Within DD-r2SCAN, a B_i center in zinc blende CdTe (at the global minimum of its migration energy profile) (remark: not checked against measurements) is found to have a min eig(Pij), elastic dipole tensor, q = +3, EF − E_VBM = 0 (positive for expansion) of 15.6 eV, a middle eigenvalue of the elastic dipole tensor, charge state +3, EF at the valence band maximum (positive for lattice expansion) of 15.6 eV and a P1 in the +3 charge state for EF = Ev (elastic dipole principal values ordered P1 ≥ P2 ≥ P3, positive for dilatation of the crystal) of 17.4 eV.
Within r²SCAN, Cu_i-Si_Hf in m-HfO2 (defect charge of +1) (remark: such values missed their lab check, which had only other elements) is found to have an initial-state shift in Hf 4f core-electron binding energy (ΔCEBE) from its perfect-crystal value, for a single atom 3.2 Å from the defect center of 0.20 eV, an initial-state Hf 4f ΔBE referenced to the defect-free host (1 atom, distance to defect center 3.4 Å, algebraic minimum over 2 nonequivalent sites at that distance) of 0.13 eV, an initial-state ΔEB(Hf 4f) w.r.t. perfect crystal (one atom at r = 3.4 Å from defect center, higher-valued of 2 site types at this r) of 0.55 eV, an initial-state shift in Hf 4f core-electron binding energy (ΔCEBE) from its perfect-crystal value, for a single atom 3.6 Å from the defect center of 0.13 eV and an initial-state shift in Hf 4f core-electron binding energy (ΔCEBE) from its perfect-crystal value, for a single atom 3.9 Å from the defect center of 0.24 eV.
A Bi_Si center in β-Si3N4 (charge 0, spin 1/2, about Cs symmetry, nucleus: Si with 4 N at 1.69 to 1.76 Å, 3.97 Å from the atom with the most spin) was studied in DD-PBE0 on HSE06 geometries (remark: this charge is never the stable one), where its N↑ − N↓ in the atom's Voronoi cell equals 0.005 electrons.
Within PBEsol on HSE06 geometries, N_O-Ge_Al in sapphire (Al2O3) (charge +1, spin 1/2, about C1 symmetry, nucleus: Al with 5 O at 1.82 to 1.98 Å and 1 N at 2.05 Å, 2.05 Å from the atom with the most spin) (remark: the sign means little, as η is near 1) is found to have a ²⁷Al quadrupolar coupling constant of -3.92 MHz.